Relaxed structures from a DFT study of a neutral Be atom on Ga's site in H-covered GaN(000-1)

They can include metastable forms and reference structures, such as a clean host or a free molecule. Learned potentials proposed many of the starting structures, and made any amorphous part.

A slab (BeGa59H27N63, net moment 1 μB), relaxed in r2SCAN+rVV10 with the first 45 atoms held:
150
Lattice="11.0051 0 0 -5.5026 9.5307 0 0 0 27.5" pbc="T T F"
H 3.243 0.852 6
H 8.646 2.382 6
H -0.883 3.12 6
H -2.26 4.028 6
H 3.143 5.559 6
H 4.619 6.297 6
H 3.243 7.205 6
H -2.359 8.736 6
H -0.883 9.474 6
N 3.668 0 6.337
N -1.834 3.177 6.337
N 3.668 6.354 6.337
H 9.171 0 6.707
H 0.917 1.588 6.707
H 6.42 1.588 6.707
H 3.668 3.177 6.707
H 0.917 4.765 6.707
H 6.42 4.765 6.707
H -1.834 6.354 6.707
H -4.585 7.942 6.707
H 0.917 7.942 6.707
Ga 3.668 0 8.277
Ga 9.171 0 8.277
Ga 0.917 1.588 8.277
Ga 6.42 1.588 8.277
Ga -1.834 3.177 8.277
Ga 3.668 3.177 8.277
Ga 0.917 4.765 8.277
Ga 6.42 4.765 8.277
Ga -1.834 6.354 8.277
Ga 3.668 6.354 8.277
Ga -4.585 7.942 8.277
Ga 0.917 7.942 8.277
N 1.834 0 8.915
N 7.337 0 8.915
N -0.917 1.588 8.915
N 4.586 1.588 8.915
N 1.834 3.177 8.915
N 7.337 3.177 8.915
N -0.917 4.765 8.915
N 4.585 4.765 8.915
N -3.668 6.354 8.915
N 1.834 6.354 8.915
N -0.917 7.942 8.915
N 4.585 7.942 8.915
Ga -3.669 6.354 10.85
Ga 1.837 0 10.862
Ga 7.337 0 10.85
Ga -0.918 1.591 10.863
Ga 4.584 1.587 10.863
Ga 1.834 3.177 10.851
Ga 7.34 3.177 10.862
Ga -0.918 4.762 10.864
Ga 4.584 4.767 10.863
Ga 1.836 6.353 10.862
Ga -0.918 7.945 10.862
Ga 4.584 7.94 10.863
N 3.668 0 11.51
N 9.172 0.001 11.505
N 0.917 1.588 11.504
N 6.42 1.59 11.504
N -1.834 3.176 11.513
N 3.669 3.177 11.505
N 0.917 4.766 11.508
N 6.419 4.764 11.505
N -1.833 6.354 11.501
N 3.668 6.354 11.51
N -4.586 7.944 11.505
N 0.917 7.941 11.505
Ga 9.173 0.005 13.448
Ga 0.917 1.589 13.447
Ga 6.423 1.591 13.447
Ga 3.664 3.178 13.448
Ga 6.419 4.761 13.447
Ga -1.833 6.353 13.441
Ga -4.584 7.946 13.447
Ga 0.921 7.941 13.447
Ga 3.665 0.001 13.452
Ga 9.171 3.175 13.458
Ga 0.919 4.765 13.453
Ga 3.665 6.352 13.452
N 1.833 0.002 14.1
N 7.338 0 14.093
N -0.913 1.587 14.101
N 4.587 1.59 14.089
N 1.833 3.174 14.099
N 7.336 3.177 14.102
N -0.919 4.769 14.092
N 4.585 4.764 14.095
N -3.668 6.354 14.089
N 1.834 6.354 14.102
N -0.917 7.941 14.09
N 4.585 7.942 14.089
Ga 1.817 0.03 16.049
Ga 7.331 0.001 16.035
Ga 4.597 1.594 16.024
Ga -0.91 4.754 16.033
Ga 4.588 4.771 16.036
Ga 7.33 6.347 16.024
Ga -0.908 7.944 16.025
Ga 4.575 7.936 16.024
Ga -0.89 1.596 16.052
Ga 1.814 3.157 16.051
Ga 7.344 3.177 16.053
Ga 1.83 6.348 16.052
N 3.676 0.002 16.667
N 9.171 -0.001 16.679
N 0.917 1.589 16.743
N 6.417 1.583 16.69
N -1.825 3.178 16.683
N 3.669 3.176 16.679
N 0.912 4.758 16.683
N 6.416 4.773 16.69
N -1.836 6.357 16.684
N 3.675 6.354 16.69
N 0.912 7.949 16.69
N 6.414 7.937 16.667
Be 0.897 1.624 18.5
Ga 3.632 0.036 18.59
Ga 9.221 0.046 18.597
Ga 6.475 1.66 18.643
Ga 3.603 3.156 18.597
Ga 9.141 3.153 18.644
Ga 6.453 4.688 18.643
Ga 0.953 4.779 18.644
Ga 3.579 6.342 18.643
Ga -1.835 6.355 18.597
Ga 0.967 7.875 18.643
Ga -4.598 7.991 18.59
N 1.75 0.145 18.947
N -0.775 1.602 19.129
N 1.751 3.06 19.129
N 7.362 0.004 19.22
N 4.592 1.593 19.231
N 4.57 4.745 19.219
N -0.924 4.777 19.229
N -3.684 6.383 19.224
N 4.578 7.939 19.231
N -0.935 7.971 19.223
N 7.364 3.179 19.278
N 1.818 6.331 19.278
H -0.719 1.595 20.149
H 1.729 3.009 20.149
H 7.383 0.008 20.24
H 4.591 1.608 20.25
H 4.555 4.73 20.239
H -0.93 4.787 20.249
H -3.673 6.367 20.243
H 4.565 7.947 20.25
H -0.926 7.953 20.243

A slab (BeGa59H27N63, net moment 1 μB), relaxed in r2SCAN+rVV10 with the first 45 atoms held:
150
Lattice="11.0051 0 0 -5.5026 9.5307 0 0 0 27.5" pbc="T T F"
H 3.243 0.852 6
H 8.646 2.382 6
H -0.883 3.12 6
H -2.26 4.028 6
H 3.143 5.559 6
H 4.619 6.297 6
H 3.243 7.205 6
H -2.359 8.736 6
H -0.883 9.474 6
N 3.668 0 6.337
N -1.834 3.177 6.337
N 3.668 6.354 6.337
H 9.171 0 6.707
H 0.917 1.588 6.707
H 6.42 1.588 6.707
H 3.668 3.177 6.707
H 0.917 4.765 6.707
H 6.42 4.765 6.707
H -1.834 6.354 6.707
H -4.585 7.942 6.707
H 0.917 7.942 6.707
Ga 3.668 0 8.277
Ga 9.171 0 8.277
Ga 0.917 1.588 8.277
Ga 6.42 1.588 8.277
Ga -1.834 3.177 8.277
Ga 3.668 3.177 8.277
Ga 0.917 4.765 8.277
Ga 6.42 4.765 8.277
Ga -1.834 6.354 8.277
Ga 3.668 6.354 8.277
Ga -4.585 7.942 8.277
Ga 0.917 7.942 8.277
N 1.834 0 8.915
N 7.337 0 8.915
N -0.917 1.588 8.915
N 4.586 1.588 8.915
N 1.834 3.177 8.915
N 7.337 3.177 8.915
N -0.917 4.765 8.915
N 4.585 4.765 8.915
N -3.668 6.354 8.915
N 1.834 6.354 8.915
N -0.917 7.942 8.915
N 4.585 7.942 8.915
Ga 7.336 0.001 10.85
Ga 1.837 0.001 10.863
Ga -0.917 1.591 10.863
Ga 4.584 1.586 10.863
Ga 1.834 3.176 10.851
Ga 7.339 3.177 10.863
Ga -0.918 4.763 10.862
Ga 4.585 4.767 10.863
Ga 1.837 6.353 10.862
Ga 7.336 6.353 10.85
Ga -0.919 7.946 10.862
Ga 4.584 7.939 10.862
N 3.668 0 11.513
N 9.172 0 11.503
N 0.917 1.588 11.507
N 6.419 1.589 11.507
N -1.834 3.177 11.51
N 3.669 3.177 11.503
N 0.917 4.766 11.505
N 6.419 4.764 11.507
N -1.833 6.354 11.503
N 3.668 6.354 11.511
N -4.586 7.943 11.504
N 0.917 7.941 11.503
Ga 9.171 0.001 13.443
Ga 3.669 3.176 13.447
Ga 0.92 4.761 13.448
Ga -1.835 6.354 13.443
Ga -4.582 7.944 13.447
Ga 0.917 7.943 13.443
Ga 3.667 0.006 13.458
Ga 0.919 1.589 13.452
Ga 6.415 1.593 13.452
Ga 9.168 3.175 13.452
Ga 6.418 4.763 13.452
Ga 3.671 6.35 13.453
N 4.584 1.592 14.101
N 10.087 1.587 14.094
N 1.837 3.178 14.096
N 7.338 3.177 14.099
N -0.917 4.767 14.092
N 4.584 4.763 14.098
N -3.666 6.354 14.092
N 1.833 6.355 14.095
N -0.916 7.94 14.092
N 4.585 7.943 14.092
N -3.67 9.529 14.1
N 1.835 9.529 14.091
Ga 1.834 0.001 16.05
Ga 7.332 0.019 16.027
Ga -0.904 1.599 16.035
Ga 1.871 3.163 16.048
Ga 7.335 3.177 16.049
Ga 4.579 4.726 16.049
Ga -0.92 4.758 16.028
Ga 7.32 6.348 16.034
Ga 1.834 6.353 16.03
Ga 4.595 7.942 16.028
Ga -0.931 7.956 16.028
Ga 4.573 1.611 16.058
N 3.674 0 16.682
N 9.171 0 16.688
N 0.915 1.594 16.682
N 6.417 1.584 16.682
N -1.825 3.178 16.688
N 3.668 3.177 16.743
N 0.916 4.761 16.669
N 6.416 4.77 16.682
N -1.834 6.354 16.688
N 3.673 6.353 16.669
N 0.913 7.949 16.68
N 6.414 7.934 16.689
Be 3.672 3.171 18.482
Ga 9.175 0.007 18.602
Ga 3.588 0.084 18.64
Ga 1.007 1.548 18.641
Ga 6.387 1.7 18.64
Ga 9.088 3.167 18.641
Ga 0.962 4.7 18.597
Ga 6.41 4.669 18.64
Ga 3.703 6.283 18.597
Ga -1.843 6.354 18.602
Ga -4.535 8.01 18.642
Ga 0.898 7.975 18.604
N 1.831 6.359 19.046
N 4.509 1.72 19.122
N 1.982 3.169 19.127
N 4.518 4.634 19.127
N 7.322 0.027 19.227
N -0.892 1.593 19.22
N -0.892 4.76 19.223
N 7.32 6.335 19.221
N 4.578 7.918 19.223
N -0.933 7.969 19.226
N 7.34 3.177 19.286
N -3.67 9.528 19.289
H 4.465 1.796 20.139
H 2.061 3.157 20.145
H 4.489 4.559 20.144
H 7.326 0.048 20.246
H -0.897 1.58 20.24
H -0.908 4.755 20.242
H 7.335 6.333 20.241
H 4.591 7.93 20.242
H -0.954 7.975 20.246

A slab (BeGa59H27N63, net moment 1 μB), relaxed in r2SCAN+rVV10 with the first 45 atoms held:
150
Lattice="11.0051 0 0 -5.5026 9.5307 0 0 0 27.5" pbc="T T F"
H 3.243 0.852 6
H 8.646 2.382 6
H -0.883 3.12 6
H -2.26 4.028 6
H 3.143 5.559 6
H 4.619 6.297 6
H 3.243 7.205 6
H -2.359 8.736 6
H -0.883 9.474 6
N 3.668 0 6.337
N -1.834 3.177 6.337
N 3.668 6.354 6.337
H 9.171 0 6.707
H 0.917 1.588 6.707
H 6.42 1.588 6.707
H 3.668 3.177 6.707
H 0.917 4.765 6.707
H 6.42 4.765 6.707
H -1.834 6.354 6.707
H -4.585 7.942 6.707
H 0.917 7.942 6.707
Ga 3.668 0 8.277
Ga 9.171 0 8.277
Ga 0.917 1.588 8.277
Ga 6.42 1.588 8.277
Ga -1.834 3.177 8.277
Ga 3.668 3.177 8.277
Ga 0.917 4.765 8.277
Ga 6.42 4.765 8.277
Ga -1.834 6.354 8.277
Ga 3.668 6.354 8.277
Ga -4.585 7.942 8.277
Ga 0.917 7.942 8.277
N 1.834 0 8.915
N 7.337 0 8.915
N -0.917 1.588 8.915
N 4.586 1.588 8.915
N 1.834 3.177 8.915
N 7.337 3.177 8.915
N -0.917 4.765 8.915
N 4.585 4.765 8.915
N -3.668 6.354 8.915
N 1.834 6.354 8.915
N -0.917 7.942 8.915
N 4.585 7.942 8.915
Ga 7.337 0.001 10.847
Ga -3.669 6.354 10.848
Ga 1.834 0.007 10.865
Ga -0.911 1.593 10.866
Ga 4.58 1.591 10.866
Ga 1.834 3.176 10.852
Ga 7.34 3.177 10.859
Ga -0.912 4.761 10.865
Ga 4.58 4.762 10.865
Ga 1.834 6.347 10.864
Ga -0.919 7.945 10.859
Ga 4.585 7.94 10.859
N 9.173 0.001 11.499
N 0.92 1.593 11.521
N 6.419 1.59 11.501
N -1.835 3.177 11.507
N 3.663 3.177 11.519
N 0.92 4.761 11.518
N 6.418 4.764 11.501
N -1.833 6.353 11.499
N 3.669 6.355 11.504
N -4.585 7.944 11.501
N 0.917 7.94 11.499
N -1.834 9.53 11.506
Ga 3.665 0.003 13.444
Ga 9.176 0.007 13.437
Ga 6.412 1.593 13.44
Ga 9.169 3.174 13.446
Ga 6.416 4.762 13.44
Ga -1.831 6.347 13.437
Ga 3.669 6.353 13.44
Ga 0.92 7.936 13.436
Ga -4.579 7.95 13.44
Ga 0.938 1.622 13.481
Ga 3.625 3.176 13.477
Ga 0.939 4.726 13.475
N 1.836 0 14.092
N 7.337 -0.001 14.081
N -0.918 1.589 14.088
N 4.584 1.588 14.084
N 7.334 3.176 14.093
N -0.917 4.764 14.084
N 4.584 4.766 14.082
N -3.667 6.353 14.085
N 1.836 6.353 14.084
N -0.916 7.939 14.083
N 4.586 7.944 14.082
N 1.834 3.177 14.206
Ga 7.335 0.014 16.009
Ga 1.832 0.055 16.033
Ga -0.856 1.626 16.022
Ga 4.547 1.605 16.018
Be 1.838 3.151 15.998
Ga 7.334 3.176 16.033
Ga -0.881 4.733 16.013
Ga 4.552 4.727 16.011
Ga 1.832 6.299 16.012
Ga 7.321 6.353 16.017
Ga -0.926 7.947 16.01
Ga 4.599 7.95 16.009
N 0.976 1.694 16.633
N 3.56 3.173 16.622
N 0.969 4.668 16.618
N 9.182 0.014 16.671
N 6.399 1.582 16.676
N -1.833 3.177 16.683
N 6.397 4.768 16.677
N -1.826 6.339 16.671
N 3.677 6.358 16.664
N 0.923 7.93 16.658
N -4.583 7.951 16.674
N -1.823 9.523 16.681
Ga 3.636 3.164 18.513
Ga 0.917 4.707 18.523
Ga 3.578 0.009 18.621
Ga 9.179 0.01 18.575
Ga 0.967 1.533 18.558
Ga 6.443 1.667 18.619
Ga 9.084 3.163 18.625
Ga 6.46 4.69 18.619
Ga -1.839 6.344 18.576
Ga 3.688 6.346 18.579
Ga -4.534 8.019 18.616
Ga 0.905 7.95 18.575
N 1.824 6.331 19.033
N -0.904 1.59 19.202
N 4.575 1.594 19.201
N 1.833 3.167 19.233
N 4.577 4.747 19.204
N -0.909 4.756 19.206
N 7.331 6.352 19.212
N -0.922 7.941 19.222
N 4.586 7.939 19.221
N 1.831 9.529 19.215
N 1.824 0.014 19.275
N 7.332 3.173 19.29
H 7.342 0.015 20.234
H -0.876 1.569 20.221
H 4.548 1.64 20.219
H 4.567 4.704 20.222
H -0.894 4.758 20.225
H -3.655 6.351 20.232
H -0.936 7.939 20.241
H 4.599 7.957 20.24
H 1.845 3.151 20.251

A slab (BeGa59H27N63, net moment 1 μB), relaxed in r2SCAN+rVV10 with the first 45 atoms held:
150
Lattice="11.0051 0 0 -5.5026 9.5307 0 0 0 27.5" pbc="T T F"
H 3.243 0.852 6
H 8.646 2.382 6
H -0.883 3.12 6
H -2.26 4.028 6
H 3.143 5.559 6
H 4.619 6.297 6
H 3.243 7.205 6
H -2.359 8.736 6
H -0.883 9.474 6
N 3.668 0 6.337
N -1.834 3.177 6.337
N 3.668 6.354 6.337
H 9.171 0 6.707
H 0.917 1.588 6.707
H 6.42 1.588 6.707
H 3.668 3.177 6.707
H 0.917 4.765 6.707
H 6.42 4.765 6.707
H -1.834 6.354 6.707
H -4.585 7.942 6.707
H 0.917 7.942 6.707
Ga 3.668 0 8.277
Ga 9.171 0 8.277
Ga 0.917 1.588 8.277
Ga 6.42 1.588 8.277
Ga -1.834 3.177 8.277
Ga 3.668 3.177 8.277
Ga 0.917 4.765 8.277
Ga 6.42 4.765 8.277
Ga -1.834 6.354 8.277
Ga 3.668 6.354 8.277
Ga -4.585 7.942 8.277
Ga 0.917 7.942 8.277
N 1.834 0 8.915
N 7.337 0 8.915
N -0.917 1.588 8.915
N 4.586 1.588 8.915
N 1.834 3.177 8.915
N 7.337 3.177 8.915
N -0.917 4.765 8.915
N 4.585 4.765 8.915
N -3.668 6.354 8.915
N 1.834 6.354 8.915
N -0.917 7.942 8.915
N 4.585 7.942 8.915
Ga 7.336 0 10.848
Ga 1.837 0 10.863
Ga -0.912 1.59 10.865
Ga 4.58 1.581 10.865
Ga 1.832 3.171 10.853
Ga 7.339 3.177 10.86
Ga -0.918 4.763 10.86
Ga 4.584 4.768 10.86
Ga -3.671 6.36 10.853
Ga 1.837 6.354 10.86
Ga -0.922 7.95 10.865
Ga 4.591 7.941 10.865
N 3.663 0 11.523
N 9.171 0 11.499
N 0.92 1.583 11.517
N 6.419 1.59 11.501
N -1.834 3.176 11.507
N 3.67 3.178 11.499
N 0.917 4.766 11.501
N 6.42 4.765 11.501
N -1.833 6.353 11.499
N 3.669 6.355 11.507
N -4.583 7.948 11.517
N 0.916 7.941 11.501
Ga 9.171 0 13.437
Ga 6.416 1.589 13.441
Ga -1.833 3.173 13.446
Ga 3.669 3.177 13.437
Ga 0.92 4.763 13.441
Ga 6.422 4.768 13.441
Ga -1.834 6.354 13.437
Ga 3.669 6.357 13.446
Ga 0.913 7.941 13.441
Ga 3.626 0 13.48
Ga 0.938 1.552 13.475
Ga -4.564 7.979 13.475
N 7.336 0 14.085
N 4.584 1.59 14.083
N 10.088 1.586 14.082
N 1.836 3.176 14.081
N 7.336 3.177 14.093
N -0.916 4.765 14.086
N 4.586 4.766 14.086
N -3.666 6.355 14.081
N 1.834 6.354 14.093
N -0.919 7.941 14.083
N 4.586 7.945 14.082
N 1.833 0 14.203
Be 1.834 0 15.994
Ga 7.319 0 16.017
Ga -0.879 1.571 16.012
Ga 4.552 1.564 16.012
Ga 1.83 3.135 16.011
Ga 7.337 3.177 16.034
Ga -0.908 4.75 16.018
Ga 4.595 4.781 16.018
Ga -3.672 6.396 16.011
Ga 1.834 6.354 16.034
Ga -0.951 7.966 16.012
Ga 4.624 7.96 16.012
N 3.559 0 16.611
N 0.972 1.494 16.612
N -4.53 8.037 16.611
N 9.163 0 16.675
N 6.396 1.581 16.676
N -1.816 3.16 16.676
N 3.672 3.184 16.676
N 0.923 4.741 16.676
N 6.426 4.79 16.676
N -1.83 6.347 16.675
N 3.687 6.371 16.676
N 0.894 7.95 16.676
Ga 3.659 0 18.516
Ga 0.922 1.58 18.516
Ga -4.58 7.951 18.516
Ga 9.165 0 18.579
Ga 6.463 1.657 18.619
Ga 3.671 3.182 18.579
Ga 9.091 3.18 18.619
Ga 6.457 4.694 18.619
Ga 0.955 4.836 18.619
Ga -1.831 6.349 18.579
Ga 3.588 6.351 18.619
Ga 0.96 7.874 18.619
N 1.835 0 19.085
N 7.334 0 19.219
N -0.905 1.589 19.202
N 4.58 1.578 19.202
N 1.828 3.167 19.203
N -0.916 4.763 19.218
N 4.587 4.768 19.218
N -3.675 6.364 19.202
N 4.598 7.942 19.202
N -0.922 7.953 19.202
N 7.337 3.177 19.279
N 1.834 6.354 19.279
H 7.352 0 20.238
H -0.887 1.587 20.221
H 4.569 1.563 20.221
H 1.821 3.149 20.222
H -0.925 4.778 20.238
H 4.578 4.753 20.238
H -3.682 6.382 20.221
H 4.616 7.944 20.221
H -0.934 7.968 20.221

A slab (BeGa59H27N63, net moment 0.1 μB), relaxed in r2SCAN+rVV10 with the first 45 atoms held:
150
Lattice="11.0051 0 0 -5.5026 9.5307 0 0 0 27.5" pbc="T T F"
H 3.243 0.852 6
H 8.646 2.382 6
H -0.883 3.12 6
H -2.26 4.028 6
H 3.143 5.559 6
H 4.619 6.297 6
H 3.243 7.205 6
H -2.359 8.736 6
H -0.883 9.474 6
N 3.668 0 6.337
N -1.834 3.177 6.337
N 3.668 6.354 6.337
H 9.171 0 6.707
H 0.917 1.588 6.707
H 6.42 1.588 6.707
H 3.668 3.177 6.707
H 0.917 4.765 6.707
H 6.42 4.765 6.707
H -1.834 6.354 6.707
H -4.585 7.942 6.707
H 0.917 7.942 6.707
Ga 3.668 0 8.277
Ga 9.171 0 8.277
Ga 0.917 1.588 8.277
Ga 6.42 1.588 8.277
Ga -1.834 3.177 8.277
Ga 3.668 3.177 8.277
Ga 0.917 4.765 8.277
Ga 6.42 4.765 8.277
Ga -1.834 6.354 8.277
Ga 3.668 6.354 8.277
Ga -4.585 7.942 8.277
Ga 0.917 7.942 8.277
N 1.834 0 8.915
N 7.337 0 8.915
N -0.917 1.588 8.915
N 4.586 1.588 8.915
N 1.834 3.177 8.915
N 7.337 3.177 8.915
N -0.917 4.765 8.915
N 4.585 4.765 8.915
N -3.668 6.354 8.915
N 1.834 6.354 8.915
N -0.917 7.942 8.915
N 4.585 7.942 8.915
Ga 7.345 0.005 10.848
Ga -3.669 6.364 10.848
Ga 1.821 0.039 10.885
Ga -0.877 1.596 10.885
Ga 4.584 1.589 10.86
Ga 1.816 3.146 10.871
Ga 7.348 3.179 10.86
Ga -0.916 4.764 10.86
Ga 4.582 4.765 10.86
Ga 1.836 6.35 10.86
Ga 4.587 7.945 10.859
Ga -0.921 7.953 10.86
N 3.667 0.002 11.499
N 9.176 0.002 11.493
N 6.421 1.59 11.495
N -1.832 3.177 11.5
N 3.667 3.175 11.493
N 0.916 4.763 11.495
N 6.419 4.765 11.496
N -1.833 6.356 11.493
N 3.668 6.353 11.501
N -4.586 7.948 11.494
N 0.918 7.941 11.496
N 0.917 1.588 11.606
Ga 3.613 0.022 13.443
Ga 9.217 0.03 13.436
Be 0.908 1.574 13.417
Ga 6.423 1.587 13.436
Ga -1.791 3.142 13.444
Ga 3.615 3.147 13.437
Ga 0.918 4.706 13.439
Ga 6.419 4.76 13.437
Ga 3.662 6.347 13.441
Ga -1.838 6.354 13.434
Ga 0.916 7.937 13.438
Ga -4.582 7.998 13.438
N 1.775 0.1 14.041
N -0.802 1.587 14.034
N 1.778 3.079 14.037
N 7.357 0 14.068
N 4.59 1.588 14.075
N 7.355 3.174 14.078
N 4.573 4.747 14.07
N -0.921 4.77 14.075
N 1.825 6.334 14.079
N -3.677 6.371 14.068
N 4.582 7.938 14.074
N -0.929 7.956 14.07
Ga 1.819 0.031 15.976
Ga 7.336 0.003 16.006
Ga -0.879 1.598 15.963
Ga 4.591 1.582 16.01
Ga 1.81 3.151 15.965
Ga 7.346 3.177 16.026
Ga -0.91 4.757 16.011
Ga 4.586 4.769 16.008
Ga 1.832 6.347 16.026
Ga 7.326 6.363 16.006
Ga 4.591 7.937 16.009
Ga -0.917 7.958 16.008
N 3.663 0.004 16.655
N 9.179 0.009 16.65
N 0.915 1.596 16.693
N 6.418 1.582 16.663
N -1.817 3.169 16.657
N 3.659 3.175 16.653
N 0.918 4.748 16.658
N 6.417 4.774 16.659
N -1.834 6.356 16.659
N 3.676 6.354 16.663
N 0.914 7.95 16.658
N -4.584 7.95 16.654
Ga 3.592 0.002 18.607
Ga 9.175 0.007 18.564
Ga 0.952 1.529 18.63
Ga 6.458 1.654 18.617
Ga 3.662 3.177 18.566
Ga 9.1 3.172 18.609
Ga 6.458 4.7 18.614
Ga 0.957 4.825 18.611
Ga -1.834 6.354 18.574
Ga 3.593 6.354 18.617
Ga 0.956 7.877 18.613
Ga -4.547 8.01 18.605
N 7.338 0 19.195
N -0.918 1.591 19.211
N 4.585 1.587 19.194
N 1.833 3.179 19.213
N -0.915 4.762 19.195
N 4.586 4.765 19.196
N 7.333 6.356 19.195
N -0.916 7.947 19.195
N 4.588 7.943 19.192
N 7.34 3.178 19.252
N 1.833 6.352 19.251
N -3.667 9.529 19.257
H 4.571 1.603 20.214
H 10.063 1.574 20.23
H 1.86 3.191 20.232
H 4.576 4.744 20.215
H -0.923 4.775 20.215
H -3.658 6.361 20.215
H -0.926 7.936 20.215
H 4.582 7.964 20.212
H 1.86 9.528 20.215

A slab (BeGa59H27N63, net moment 0.1 μB), relaxed in r2SCAN+rVV10 with the first 45 atoms held:
150
Lattice="11.0051 0 0 -5.5026 9.5307 0 0 0 27.5" pbc="T T F"
H 3.243 0.852 6
H 8.646 2.382 6
H -0.883 3.12 6
H -2.26 4.028 6
H 3.143 5.559 6
H 4.619 6.297 6
H 3.243 7.205 6
H -2.359 8.736 6
H -0.883 9.474 6
N 3.668 0 6.337
N -1.834 3.177 6.337
N 3.668 6.354 6.337
H 9.171 0 6.707
H 0.917 1.588 6.707
H 6.42 1.588 6.707
H 3.668 3.177 6.707
H 0.917 4.765 6.707
H 6.42 4.765 6.707
H -1.834 6.354 6.707
H -4.585 7.942 6.707
H 0.917 7.942 6.707
Ga 3.668 0 8.277
Ga 9.171 0 8.277
Ga 0.917 1.588 8.277
Ga 6.42 1.588 8.277
Ga -1.834 3.177 8.277
Ga 3.668 3.177 8.277
Ga 0.917 4.765 8.277
Ga 6.42 4.765 8.277
Ga -1.834 6.354 8.277
Ga 3.668 6.354 8.277
Ga -4.585 7.942 8.277
Ga 0.917 7.942 8.277
N 1.834 0 8.915
N 7.337 0 8.915
N -0.917 1.588 8.915
N 4.586 1.588 8.915
N 1.834 3.177 8.915
N 7.337 3.177 8.915
N -0.917 4.765 8.915
N 4.585 4.765 8.915
N -3.668 6.354 8.915
N 1.834 6.354 8.915
N -0.917 7.942 8.915
N 4.585 7.942 8.915
Ga 7.334 0.009 10.848
Ga 7.334 6.351 10.848
Ga 1.84 0.005 10.859
Ga -0.91 1.595 10.86
Ga 4.567 1.625 10.885
Ga 1.876 3.182 10.872
Ga 7.339 3.179 10.859
Ga 4.565 4.736 10.885
Ga -0.91 4.765 10.86
Ga 1.839 6.355 10.859
Ga 4.583 7.936 10.86
Ga -0.919 7.954 10.86
N 3.668 0.004 11.5
N 9.173 0 11.494
N 0.92 1.589 11.495
N 6.418 1.591 11.494
N -1.833 3.178 11.501
N 0.919 4.766 11.494
N 6.416 4.762 11.494
N -1.834 6.355 11.494
N 3.667 6.351 11.5
N -4.586 7.943 11.495
N 0.916 7.943 11.495
N 3.668 3.176 11.605
Ga 3.669 0.054 13.443
Ga 0.963 1.615 13.438
Ga 6.367 1.612 13.439
Be 3.661 3.162 13.415
Ga 9.17 3.173 13.441
Ga 0.963 4.731 13.438
Ga 6.367 4.733 13.438
Ga 3.667 6.292 13.443
Ga -1.835 6.351 13.434
Ga 0.914 7.94 13.436
Ga 6.417 7.938 13.436
Ga 3.666 9.528 13.434
N 4.527 1.689 14.036
N 1.95 3.176 14.034
N 4.529 4.666 14.037
N 7.326 0.014 14.068
N -0.898 1.587 14.07
N 7.341 3.175 14.083
N -0.899 4.763 14.07
N 7.325 6.336 14.068
N 1.83 6.357 14.083
N 4.576 7.924 14.069
N -0.927 7.958 14.07
N -3.672 9.526 14.083
Ga 1.836 0.003 16.028
Ga 7.322 0.008 16.007
Ga -0.902 1.599 16.008
Ga 4.575 1.611 15.963
Ga 1.86 3.178 15.962
Ga 7.336 3.178 16.027
Ga 4.575 4.745 15.964
Ga -0.904 4.756 16.007
Ga 7.321 6.348 16.006
Ga 1.835 6.353 16.026
Ga 4.589 7.927 16.007
Ga -0.915 7.96 16.007
N 3.68 0.014 16.657
N 9.172 0.001 16.655
N 0.923 1.606 16.657
N 6.404 1.585 16.657
N -1.825 3.177 16.663
N 3.669 3.178 16.687
N 0.923 4.751 16.656
N 6.405 4.769 16.656
N 3.679 6.343 16.655
N -1.834 6.355 16.655
N 6.416 7.936 16.662
N 0.913 7.95 16.662
Ga 3.597 0.008 18.609
Ga 9.171 0 18.569
Ga 0.959 1.53 18.609
Ga 6.449 1.654 18.608
Ga 3.669 3.177 18.589
Ga 9.095 3.176 18.616
Ga 6.45 4.7 18.608
Ga 0.957 4.82 18.607
Ga 3.602 6.347 18.606
Ga -1.835 6.354 18.569
Ga 0.953 7.881 18.615
Ga -4.546 8.009 18.615
N 1.836 0.003 19.247
N 7.334 0.002 19.196
N -0.914 1.59 19.196
N 4.588 1.585 19.212
N 1.83 3.177 19.213
N 7.334 3.177 19.246
N -0.914 4.764 19.196
N 4.588 4.769 19.212
N 1.836 6.351 19.234
N 7.333 6.352 19.196
N -0.917 7.946 19.196
N 4.586 7.939 19.195
H 7.353 0.008 20.216
H 4.584 1.592 20.232
H 10.086 1.571 20.216
H 1.838 3.176 20.232
H -0.92 4.782 20.215
H 4.585 4.763 20.231
H -3.653 6.348 20.215
H -0.932 7.933 20.216
H 4.573 7.952 20.215
